DFT results

At the PBE level, the gamma-lithium iron(III) oxide (001) surface (6.3 Å thick film) (remark: not the ground state) shows a density of states within about 0.2 eV of the Fermi level of 0.391 states/eV per atom, a spin polarisation near the Fermi level of -31.63 % and a largest spin moment on one atom of 3.577 μB.
According to PBE, a (001) thin film of hafnium carbide (≈12-Å-thick layer) has a density of states within about 0.2 eV of the Fermi level of 0.144 states/eV per atom.
At the PBEsol level, the NiAs-type palladium antimonide (11$\bar{2}$0) surface (12.3 Å thick film) shows a density of states within about 0.2 eV of the Fermi level of 0.488 states/eV per atom.
According to PBEsol, the (110) surface of CoPdNi (I4mm) (3.7 Å film) has a density of states within about 0.2 eV of the Fermi level of 1.381 states/eV per atom, a spin polarisation near the Fermi level of -73.46 % and a largest spin moment on one atom of 1.982 μB.
According to PBEsol, the (11-20) surface of MnVC2 (P-6m2) (6.7 Å film) (remark: doubtful) has a density of states within about 0.2 eV of the Fermi level of 0.692 states/eV per atom.
According to WC, HfRh3 (Pm-3m) has a density of states within about 0.2 eV of the Fermi level of 0.909 states/eV per atom and a mean Fermi velocity of 4.190 10⁵ m/s.
According to r²SCAN+D3(BJ), the B1 lanthanum monoselenide (110) surface (4.3 Å thick film) has a density of states within about 0.2 eV of the Fermi level of 1.367 states/eV per atom.
According to PBE, TiTaCN (R3m) has a density of states within about 0.2 eV of the Fermi level of 0.326 states/eV per atom and a mean Fermi velocity of 6.856 10⁵ m/s.
According to PBEsol, a (110) slab of beta-brass (ZnCu) (12.4 Å thick film) has a density of states within about 0.2 eV of the Fermi level of 0.281 states/eV per atom.
At the PBE level, the (100) surface of YCuCoP2 (I-4m2) (5.8 Å film) shows a density of states within about 0.2 eV of the Fermi level of 0.740 states/eV per atom.
According to r2SCAN, the (11-20) surface of Cr2SbTe (P-6m2) (4.0 Å film) has a density of states within about 0.2 eV of the Fermi level of 0.357 states/eV per atom, a spin polarisation near the Fermi level of 100 % and a largest spin moment on one atom of 3.698 μB.
According to PBE, the (110) surface of tetragonal WSi2 (I4/mmm) (13.6 Å film) has a density of states within about 0.2 eV of the Fermi level of 0.439 states/eV per atom.